Sc4Sb2AsTe in No. 10
functional: r²SCAN
mean Bader atomic volume of scandium: 12.0 Å3
mean Bader atomic volume of antimony: 37.6 Å3
mean Bader atomic volume of arsenic: 33.1 Å3
mean Bader atomic volume of tellurium: 36.8 Å3

ReO3F in No. 13
functional: r2SCAN+rVV10
average electron effective mass: 4.20 m₀

Mg3Ni7B2 in R-3m
functional: r²SCAN
width of the hyperbolic frequency range: 0.00 eV
⟨ε_2^inter⟩ (800–2500 nm): 53

Th2Ni7 in No. 166
functional: r²SCAN
net magnetization: 0.08 μB/atom

Rb2V3F8 in No. 12
functional: r2SCAN+U
effective hole mass parallel to b: 14 m₀

Co2ZnGa in P4/mmm
functional: r²SCAN
real part of the dielectric function at 633 nm: 1.8
dielectric loss factor ε″ at 633 nm wavelength: 19

ordered ZrPd2Ga0.5Al0.5 in No. 164
functional: r²SCAN
lightness (L*): 73
CIELAB a*: -4
colour coordinate b*: -7
C*: 8

CaYIr4Ge4 in P4/mmm
functional: r²SCAN
imaginary part of the dielectric constant due to interband transitions at 0.5 eV: 15
imaginary part of the dielectric constant due to interband transitions at 0.75 eV: 16
imaginary part of the dielectric constant due to interband transitions at 1 eV: 20
imaginary part of the dielectric constant due to interband transitions at 1.25 eV: 18
imaginary part of the dielectric constant due to interband transitions at 1.5 eV: 16
imaginary part of the dielectric constant due to interband transitions at 2 eV: 15

Tl4SnS3 in No. 130
functional: HSE
computed energy gap: 0.80 eV

K2MnSe3 in No. 15
functional: r2SCAN+rVV10
shortest Mn–Se distance: 2.37 Å
shortest K–Se distance: 3.28 Å

K2CoSe2 in Ibam
functional: r2SCAN+rVV10
K 3p orbital occupancy per atom: 6.0
potassium 3p band centre (filled states only, valence band top at zero): -14.03 eV
Co 3d orbital occupancy per atom: 7.5
cobalt 3d band centre (filled states only, valence band top at zero): -2.23 eV
Se 4p orbital occupancy per atom: 5.2
selenium 4p band centre (filled states only, valence band top at zero): -2.18 eV

Ti3Fe2Al3 in P-62m
functional: r²SCAN
d ln M/d ln V: 3.04
bulk modulus B: 111 GPa